Computed values

bare β-Ga2O3(010), surface Ga atom (bonded to 3 O, and to O of the adsorbate; 0.2 Å below the adsorbate-free surface's top heavy atom) beside intact adsorbed MoO2Cl2, coverage 0.73 per nm² by PBEsol ΔSCF on r2SCAN+rVV10 geometries (remark: its lab check passed, but had no case like this; the surface is metastable, as it has a lower form; its calibration, in a metal, may not carry over; at best metastable, as a reacted form is lower) -> core-level Ga 2p3/2 binding energy (from the vacuum level of the adsorbate-free surface, calibrated to one measured line) 1122.58 eV